| Compound | Symmetry | Case | Theory | Result |
|---|---|---|---|---|
| iridium | Fm-3m | in tension along [211], other stresses relaxed | r2SCAN meta-GGA | transverse strain perpendicular to the loading direction and to [01-1] at 1% tensile strain -0.2 %; transverse strain perpendicular to the loading direction and to [01-1] at 2.5% tensile strain -0.5 %; transverse strain perpendicular to the loading direction and to [01-1] at 5% tensile strain -1.0 % |
| Al | Fm-3m | in tension along [110], other stresses relaxed | r2SCAN meta-GGA | [001] lateral strain at a longitudinal tensile strain of 15% -6.5 %; [001] lateral strain at a longitudinal tensile strain of 17.5% -7.8 % |